DFT results

* cubic Ga$_{16}$Ni$_{7}$Ti$_{6}$ (space group Fm-3m): DFT-r2SCAN density ρ 7.41 g/cm³, energy above the convex hull of competing phases 36 meV per atom, crystal binding energy relative to isolated atoms 4.11 eV per atom, electronic DOS g(E$_{F}$) 0.30 per eV per atom
* triclinic ZrCa$_{4}$N$_{4}$ (space group P-1), H atom occupying a N lattice site (H$_{N}$): the study of a defect in HSE06 (with r2SCAN's lattice and size correction) depth of the defect donor level from the conduction band edge (HSE06 hybrid functional) 0.43 eV, HSE06 depth of the defect's deepest level from the nearer band edge 0.65 eV
* podlesnoite (BaCa$_{2}$C$_{2}$O$_{6}$F$_{2}$): the study of doping limits (r2SCAN+rVV10, against HSE06's band edges) n-type doping limit below the CBM 1.76 eV
* hexagonal Al$_{3}$Ni$_{2}$Y (space group P6/mmm): DFT-r2SCAN shear modulus 78 GPa, Young's modulus 194 GPa
* tetragonal AlGa$_{15}$Te$_{8}$Se$_{32}$ (space group I-4): HSEsol magnetic moment per atom 0.00 Bohr magnetons per atom
* BaRh2Si9 (space group C2/c): DFT-r2SCAN density ρ 4.75 g/cm³, energy above the convex hull of competing phases 11 meV per atom, crystal binding energy relative to isolated atoms 4.97 eV per atom
* TiCuSi (space group Pnma), (101) surface: DFT-r2SCAN surface energy γ 2.14 J m⁻²
* monoclinic HfCu$_{2}$Se$_{3}$ (space group C2/m): DFT-r2SCAN ε$_{∞}$ (r2SCAN) 9.88
* cubic NiSbSe (space group P2$_{1}$3): r2SCAN+rVV10 shear modulus 56 GPa, Young's modulus 142 GPa
* C54 TiGe$_{2}$ (space group Fddd): r2SCAN+rVV10 formation enthalpy -0.43 eV per atom
* monoclinic Ge$_{23}$O$_{48}$P (space group C2): r2SCANh V/N 13.6 Å³/atom
* monoclinic Pt$_{7}$Rh$_{16}$Sc (space group Cm), (201) surface plane: DFT-r2SCAN surface energy γ 2.43 J m⁻²